Simulation summary

* rearranged form of amorphous Al2O3 with OH, recoil ejection of Al from the surface, kick along the outward normal to the Al atom, which has 4 Al-O bonds to the surface and lies 3.04 Å below the highest atom, 1.11 nm² cell at 0 K: r²SCAN molecular dynamics (remark: not checked against measurements; a learned potential made the glass) outward kinetic energy left to the Al once it has escaped (estimated after a recoil of 21.45 eV) 1.29 eV, outward kinetic energy left to the Al once it has escaped (estimated after a recoil of 23.9 eV) 3.79 eV